Calculated properties

At the GGA-PBE level, ZnV2O6 (space group C2) (+2.4% biaxial strain in the (001) plane) (remark: doubtful: this method may have relaxed the cell to another structure than the given one) shows a hole conductivity effective mass (directional harmonic mean) of 2.303 mₑ, a total energy per atom referenced to zero strain of 4.308 meV atom⁻¹ and a half-trace of the in-plane stress tensor (compression negative) of 2.031 GPa.
According to RPBE, cubic PbTiO3 (space group Pm-3m) has a hole conductivity effective mass (directional harmonic mean) of 0.441 mₑ.